DFT results

Calculations on Ga₃Mn₄Zr₂C₃ (space group C2/c) with DFT-r2SCAN yield a Mn–C nearest-neighbor distance of 1.97 Å, a Zr–C nearest-neighbor distance of 2.27 Å and a shortest Ga–Ga distance of 2.61 Å.
Calculations on ScBiBa₂S₅ (space group Cmc2₁) with r²SCAN+rVV10 yield a Sc–S nearest-neighbor distance of 2.54 Å, a Bi–S nearest-neighbor distance of 2.66 Å and a Ba–S nearest-neighbor distance of 3.02 Å.
With r²SCAN+rVV10, we obtain for Sb4O5F2 (space group P21/c) a Sb–O nearest-neighbor distance of 1.91 Å and a Sb–F nearest-neighbor distance of 2.07 Å.
With DFT-r2SCAN, we obtain for In₂Co₂Y₅ (space group P1̄) a shortest Co–Co distance of 2.23 Å, an Y–Co nearest-neighbor distance of 2.79 Å and a shortest In–In distance of 3.09 Å.
Calculations on RuGaF₆ (space group R3̄) with DFT-r2SCAN yield a Ga–F nearest-neighbor distance of 1.89 Å and a Ru–F nearest-neighbor distance of 2.00 Å.
With DFT-r2SCAN, we obtain for CePdSn (space group Pnma) a Pd–Sn nearest-neighbor distance of 2.73 Å and a Ce–Pd nearest-neighbor distance of 3.13 Å.
With DFT-r2SCAN, we obtain for ZnNi₁₅Cr₄ (space group P4/mmm) a Cr–Ni nearest-neighbor distance of 2.48 Å and a Ni–Zn nearest-neighbor distance of 2.49 Å.
With r²SCAN+rVV10, we obtain for InZnKSe₃ (space group P2₁/m) a Zn–Se nearest-neighbor distance of 2.44 Å, an In–Se nearest-neighbor distance of 2.69 Å and a K–Se nearest-neighbor distance of 3.30 Å.